Calculated properties

Calculations on AgCdAlTe3 (space group Cm) with derived from a search for surface states (r2SCAN+rVV10) yield a semilocal Eg(surface)/Eg(bulk) of 100 %.
With DFT-r2SCAN, we obtain for ZnO (zinc oxide) a shear modulus G of 42 GPa and a Young's modulus of 115 GPa. As measured, it has a shear modulus of 44.2 GPa (zincite, polycrystal, 298 K, 99% dense, ultrasonic interferometry) and a Young's modulus of 119 GPa (ceramic, 298 K, 0.5% porosity).